DFT results

With r2SCAN+SOC, we obtain for a neutral Rh-on-Pt antisite (next to 4 Pt and 8 Rh) in Rh3Pt5 (C2) (32-atom cell) a density of electronic states g(E) within roughly 0.4 eV on either side of the Fermi level of 1.462 states/eV per atom. Calculations on a neutral Pd vacancy (site 2 of 5) in VCrPd14 (P4/mmm) (32-atom cell) with DFT (PBEsol) (remark: doubtful) yield a density of electronic states g(E) within roughly 0.4 eV on either side of the Fermi level of 1.257 states/eV per atom, a spin polarisation of the electronic states near the Fermi level of 5.72 %, a total spin magnetic moment of the cell of 3.281 μ_B and a largest local spin magnetic moment μ_spin of 2.600 μ_B. Calculations on Hf₃AlN (No. 63) with OFR2 yield a density of electronic states g(E) within roughly 0.4 eV on either side of the Fermi level of 0.498 states/eV per atom. Calculations on Cu_Mg⁰ (site 1 of 3) in Mg₆CuGaO₈ (No. 123) (calculated in a cell of 32 atoms) with DFT (r2SCAN) yield a density of electronic states g(E) within roughly 0.4 eV on either side of the Fermi level of 0.175 states/eV per atom. With DFT (r2SCAN), we obtain for BaPdNiGa (R3m) a density of electronic states g(E) within roughly 0.4 eV on either side of the Fermi level of 0.519 states/eV per atom. Calculations on Pb_Ga in Ta₂Fe₃Ga (No. 194) (1 of 6 replaced) with mTASK yield a density of electronic states g(E) within roughly 0.4 eV on either side of the Fermi level of 0.663 states/eV per atom, a spin polarisation of the electronic states near the Fermi level of 33.66 %, a total spin magnetic moment of the cell of 33.98 μ_B and a largest local spin magnetic moment μ_spin of 2.543 μ_B. Calculations on Coᵢ⁰ in InCoTiSe₃ (No. 11) (calculated in a cell of 36 atoms) with DFT (PBEsol) yield a density of electronic states g(E) within roughly 0.4 eV on either side of the Fermi level of 0.560 states/eV per atom, a spin polarisation of the electronic states near the Fermi level of -22.25 %, a total spin magnetic moment of the cell of 7.641 μ_B and a largest local spin magnetic moment μ_spin of 1.194 μ_B. Calculations on Pd₂NiSe₄ (No. 74) with optPBE-vdW yield a density of electronic states g(E) within roughly 0.4 eV on either side of the Fermi level of 0.553 states/eV per atom. Calculations on La substituting for Sr (13-fold site) in BaSr3Zn2 (P4mm) (1 in 12) with hybrid DFT (HSE06) yield a density of electronic states g(E) within roughly 0.4 eV on either side of the Fermi level of 0.773 states/eV per atom. With DFT (PBEsol), we obtain for Co_Fe (site 1 of 2) in TaFe₂Pt (No. 119) (1 of 18 replaced) a density of electronic states g(E) within roughly 0.4 eV on either side of the Fermi level of 0.873 states/eV per atom, a spin polarisation of the electronic states near the Fermi level of -47.10 %, a total spin magnetic moment of the cell of 31.36 μ_B and a largest local spin magnetic moment μ_spin of 2.039 μ_B. Calculations on Al_Zr⁰ in ZrGaAl (No. 62) (calculated in a cell of 24 atoms) with DFT (PBEsol) yield a density of electronic states g(E) within roughly 0.4 eV on either side of the Fermi level of 0.382 states/eV per atom. With DFT (PBEsol), we obtain for Mg₈RhAu₃ (No. 12) a density of electronic states g(E) within roughly 0.4 eV on either side of the Fermi level of 0.326 states/eV per atom and a ΔH_mix relative to Mg₂Rh (I4/mmm) and Mg₂Au (I4/mmm) of 8.878 meV atom⁻¹. With r2SCAN+D3(BJ), we obtain for Ta₂Nb₂MoSe₁₀ (No. 160) a density of electronic states g(E) within roughly 0.4 eV on either side of the Fermi level of 0.555 states/eV per atom. With DFT (PBEsol), we obtain for Mg substituting for In (site 1 of 2) in Sc12TiIn3 (P4/mmm) (1 in 6) a density of electronic states g(E) within roughly 0.4 eV on either side of the Fermi level of 1.397 states/eV per atom. With rev-vdW-DF2, we obtain for TaB (Cmcm) a density of electronic states g(E) within roughly 0.4 eV on either side of the Fermi level of 0.211 states/eV per atom. With MS-PBEl, we obtain for W_Mo in TaNbMoCr (No. 216) (1 of 8 replaced) a density of electronic states g(E) within roughly 0.4 eV on either side of the Fermi level of 0.904 states/eV per atom. With DFT (r2SCAN), we obtain for S_Te in Sb₃Te₂Se₂ (No. 12) (25% S-doped) a density of electronic states g(E) within roughly 0.4 eV on either side of the Fermi level of 0.333 states/eV per atom. Calculations on Ti4Mo3Al9 (P4/mmm) with HSEsol yield a density of electronic states g(E) within roughly 0.4 eV on either side of the Fermi level of 0.452 states/eV per atom. With HSE03, we obtain for NiCu5Al2 (P4/mmm) a density of electronic states g(E) within roughly 0.4 eV on either side of the Fermi level of 0.285 states/eV per atom. With DFT (r2SCAN), we obtain for a neutral Ti vacancy (next to 1 Al, 8 Ru and 5 Ti) in Ti5Ru8Al3 (P2/m) (32-atom cell) a density of electronic states g(E) within roughly 0.4 eV on either side of the Fermi level of 0.611 states/eV per atom. When MnPt3 (Pm-3m) is measured, the ordered moment is 3.6 μB (for Mn). With DFT (PBEsol), we obtain for L12 MnPt₃ (No. 221) a density of electronic states g(E) within roughly 0.4 eV on either side of the Fermi level of 0.855 states/eV per atom and a largest local spin magnetic moment μ_spin of 3.695 μ_B. With r2SCAN+D3(BJ), we obtain for Geᵢ⁰ in Sr₃Cu₂Ge₃ (No. 63) (calculated in a cell of 32 atoms) a density of electronic states g(E) within roughly 0.4 eV on either side of the Fermi level of 0.463 states/eV per atom. Calculations on Ta_Nb in NbMo₂CrC₂ (No. 156) (1 of 4 replaced) with DFT (PBEsol) (remark: doubtful: the average over energy may be far from the value at the Fermi level itself, and can even change the other way) yield a density of electronic states g(E) within roughly 0.4 eV on either side of the Fermi level of 0.580 states/eV per atom. Calculations on Al_Ga (next to 6 Cd and 3 Gd) in GdCdGa (No. 157) (1 of 9 replaced) with DFT (PBEsol) yield a density of electronic states g(E) within roughly 0.4 eV on either side of the Fermi level of 0.744 states/eV per atom, a spin polarisation of the electronic states near the Fermi level of -55.84 %, a total spin magnetic moment of the cell of 63.36 μ_B and a largest local spin magnetic moment μ_spin of 7.011 μ_B. Calculations on HfRu₃C (No. 221) with TM yield a density of electronic states g(E) within roughly 0.4 eV on either side of the Fermi level of 0.318 states/eV per atom. With HSEsol, we obtain for a neutral Ru vacancy in Ti5Ru4Cu (P4/m) (30-atom cell) a density of electronic states g(E) within roughly 0.4 eV on either side of the Fermi level of 0.473 states/eV per atom. Calculations on Cu_Fe⁰ in FePtPdCu (No. 119) (calculated in a cell of 32 atoms) with DFT (r2SCAN) yield a density of electronic states g(E) within roughly 0.4 eV on either side of the Fermi level of 0.427 states/eV per atom, a spin polarisation of the electronic states near the Fermi level of -40.07 %, a total spin magnetic moment of the cell of 28.68 μ_B and a largest local spin magnetic moment μ_spin of 3.499 μ_B. With r2SCAN+rVV10, we obtain for Zr₄Ru₃Rh (No. 38) a density of electronic states g(E) within roughly 0.4 eV on either side of the Fermi level of 0.550 states/eV per atom. Calculations on Sr₂IrAuC (No. 123) with HSE03 yield a density of electronic states g(E) within roughly 0.4 eV on either side of the Fermi level of 0.310 states/eV per atom. With hybrid DFT (HSE06), we obtain for V_Al⁰ in Ca₂PtAl₃ (No. 194) (calculated in a cell of 36 atoms) a density of electronic states g(E) within roughly 0.4 eV on either side of the Fermi level of 0.307 states/eV per atom. With hybrid DFT (HSE06), we obtain for As_Sn (site 2 of 2) in Sn₃Te₄ (No. 166) (1 of 12 replaced) a density of electronic states g(E) within roughly 0.4 eV on either side of the Fermi level of 0.420 states/eV per atom. Calculations on Lu substituting for Y in YPt2Ni3 (P6/mmm) (1 in 6) with hybrid DFT (HSE06) (remark: doubtful: the cells may be in different spin or electronic states, so their differences needn't come from the stated change) yield a density of electronic states g(E) within roughly 0.4 eV on either side of the Fermi level of 0.356 states/eV per atom, a spin polarisation of the electronic states near the Fermi level of -32.59 %, a total spin magnetic moment of the cell of 15.46 μ_B and a largest local spin magnetic moment μ_spin of 1.000 μ_B.